Calculated properties

compound, symmetry, case, expt., theory, remark, result
cubic BaZrO3, Pm-3m, "+1.6% uniaxial strain along [111], other dimensions held", unstrained BaZrO3 (Pm-3m): electronic permittivity 4, GGA-PBEsol, -, direction-averaged optical dielectric constant 4.919
ZrTe5, Cmcm, "+3% uniaxial strain along [100], other dimensions held", -, PBE+D3(BJ), -, average nearest-neighbour interatomic distance 2.904 angstrom; shortest Te nearest-neighbour distance 2.783 angstrom; maximum distance from Te to its first-shell neighbors 3.530 angstrom
LiAg3O2, Ibam, +1% biaxial strain in the (001) plane, -, GGA-PBE, -, calculated band gap 0.7 eV
kieserite (MgH₂SO₅), -, -, "formation enthalpy -380.4 kcal/mol, or -1.833 eV/atom (298 K)", GGA-PBE, doubtful: it includes the strain energy of another functional's geometry, formation energy -1.7 eV atom⁻¹